Computed values

protonolysis reaction Mo(CH2CHCH2)4(g) + CH3OH(g) → Mo(CH2CHCH2)3(CH3O)(g) + CH3CHCH2(g) by PW6B95-D3(BJ)//ωB97X-D3(BJ) (remark: the same calculation in ωB97M-V missed its lab check on transition metals' reaction enthalpies) => molar reaction enthalpy ΔrH at T = 298 K -7.6 kJ/mol
MoSi2 (molybdenum silicide) (space group I4/mmm) by r2SCAN => frozen-ion bulk modulus K (uniform strain) 222 GPa
amorphous In-Ga-Zn oxide (In:Ga:Zn = 2:1:3), metal atom (of those within 4 Å) whose 1s level changes most at interstitial H (charge +1) by r2SCAN (remark: such values missed their lab check, which had only other elements; a learned potential made the glass; some sites include a lasting rearrangement of the glass) => average magnitude of C_Q = e²qQ/h for ¹¹⁵In over 12 sites where the species is In 204 MHz, min abs(C_Q) for ¹¹⁵In over 12 sites where that atom is In 33 MHz, maximum magnitude of the ¹¹⁵In quadrupolar coupling constant C_Q over 12 In sites 290 MHz, ¹¹⁵In NQCC (C_Q) magnitude scatter (1σ, N = 12 In sites) 76 MHz, mean magnitude of the ¹¹⁵In quadrupolar coupling constant C_Q over the 6 sites coordinated by 5 O 218 MHz, mean magnitude of the ¹¹⁵In quadrupolar coupling constant C_Q over the 5 sites coordinated by 6 O 196 MHz
β-Si3N4, defect pair of a Ti substitutional on Si and a N vacancy, N site with 3 Si ligands, mean bond length 1.73 Å, net spin moment 1 μB when the charge is 0 and 0 μB when it is -1 by HSE06 (remark: such values missed their lab check) => full width at half maximum of the emission band at 0 K for electron capture at charge 0 0.57 eV, emission FWHM at 0 K for hole capture in charge state -1 0.55 eV